Computed values

| Compound | Space group | System | experiment | Functional | Remark | Result |
|---|---|---|---|---|---|---|
| ordered ZnSe0.5Te0.5 | R3m, No. 160 | - | - | PET-OMat-S+D3(BJ) (machine-learned potential) | - | mean atomic volume 25 Å^3/atom |
| SnGeN2 | Ima2 | (010) surface, 11.5 Å film | - | DFT-LDA | - | EA 4.0 eV |
| CoPtCu5 | Cm | - | - | DFT (PBEsol) | - | D(E) averaged from about 0.2 eV below to about 0.2 eV above EF 0.716 states/eV per atom; spin polarization near the Fermi level -53.28 %; maximum atom-resolved spin moment 1.581 Bohr magnetons |
| CaBeZnGe2 (calcium beryllium zinc germanide) | P4/nmm, No. 129 | (100) facet, 6.1 Å film | - | DFT-LDA | - | mean nearest-neighbour distance 2.480 Å; film thickness (nucleus to nucleus) 4.479 Å; separation of the closest pair of atoms 2.270 Å |
| B1 scandium mononitride | - | - | Debye temperature 721 K | DFT (PBE) | - | polycrystalline longitudinal elastic wave velocity vl 9.759 km s⁻¹; transverse acoustic velocity vT in polycrystalline form 6.037 km s⁻¹; ΘD (elastic) 879.0 K |
| Al3PN2 | Cmc2_1, No. 36 | - | - | DFT (PBE) | - | lowest zone-center optical phonon frequency (negative if imaginary) 168.7 1/cm; average high-frequency dielectric constant 6.717 |
| Ge5SiAsP5 | Cm, No. 8 | - | - | HSE06@PBE | - | theoretical direct gap Eg,dir 0.809 eV |
| zinc-blende tin carbide | - | - | - | DFT (PBEsol) | - | theoretical largest energy gap near the Fermi level 0.811 eV; theoretical energy separation between the highest filled and lowest empty states 0.811 eV |
| AgInSn intermetallic | Amm2, No. 38 | - | - | DFT (r2SCAN) | doubtful: it includes the strain energy of another functional's geometry | heat of formation 0.1 eV per atom |
| Na3AgIn2 | Fd-3m | neutral In-on-Na antisite, 24-atom cell, from the pure elements | - | DFT (r2SCAN) | - | energy of formation 0.1 eV |
| half-Heusler MgPtSb | F-43m, No. 216 | neutral Sb antisite on the Pt site, 24-atom cell | - | DFT (PBE) | - | D(E) averaged from about 0.4 eV below to about 0.4 eV above EF 0.296 states/eV per atom |
| Sr2Fe4P3Br3 | Amm2, No. 38 | - | - | DFT (r2SCAN) | - | magnetic moment 1.0 μB per atom |